First-principles data

Q: What does r2SCAN+rVV10 give for cubic VIr₃(110) on an orthorhombic FeAs₂(010) substrate, fit 2?
A: The shortest nearest-neighbour distance across the interface is 2.39 angstrom and the interface dipole is -0.162 eV.

Task: estimate the r2SCAN+rVV10 result for cubic Au(111) on a cubic Rb₃AuO(110) substrate.
Answer: shortest nearest-neighbour distance across the interface 3.29 angstrom and interface dipole 3.63 eV